DFT results

α-quartz SiO2(0001) with 9.7 OH per nm², all in geminal Si(OH)2 pairs, etch step (*O)SiF3 + HF(g) → *OH + SiF4(g) (HF breaking the last Si-O back bond, with a neighbouring group of the surface as the proton's relay; once the site has reacted with 1 HF), 1.44 nm² cell
functional: r²SCAN+rVV10
zero-point vibrational energy correction to the barrier from the adsorbed state: -0.02 eV
zero-point contribution to the energy of the transition state above the separated reactants: 0.07 eV
ΔZPE of adsorption before reaction: 0.09 eV
ZPE correction to the reaction energy (separated reactants → separated products): 0.07 eV

Cl-covered Si(001)-2×1, strained by −3.0% in its plane, reaction H(g) + Cl* → HCl(g) (abstraction by a radical) at a surface Si atom, 2.22 nm² cell
functional: r²SCAN+rVV10
zero-point correction to Ea from the adsorbed state: 0.00 eV
zero-point vibrational contribution to the energy of the activated complex, relative to the separated reactants: 0.02 eV
zero-point correction to E_ads before reaction: 0.02 eV
ZPE correction to the reaction energy, separated reactants → separated products: 0.14 eV

clean Ge(001)-2×1, with its top layer of Si, reaction SiH2Cl2(g) → SiH2Cl* + Cl* (dissociative adsorption; the two halves go to the two atoms of one dimer) at whichever two nearby dimer atoms give the lowest path (bare Si and bare Si), 2.56 nm² cell
functional: r²SCAN+rVV10
zero-point correction to Ea from the adsorbed state: -0.01 eV
zero-point vibrational contribution to the energy of the activated complex, relative to the separated reactants: 0.01 eV
zero-point correction to E_ads before reaction: 0.01 eV
ΔZPE of reaction (separated reactants → product): 0.02 eV